Computed values

| Crystal | Functional | Remark | Distance to the nearest Au atom (at its lowest site) [Å] | Height above the clean surface's outermost atom (at its lowest site) [Å] | Bader charge (at its lowest site) [e] | Magnitude of its Hirshfeld spin moment (at its lowest site) [μB] | Energy in the hcp hollow less that in the fcc hollow [eV] |
|---|---|---|---|---|---|---|---|
| Ir monomer on Au(111) | r2SCAN+rVV10 | functionals disagree on its spin | 2.55 | 1.75 | 0.03 | 1.38 | 0.085 |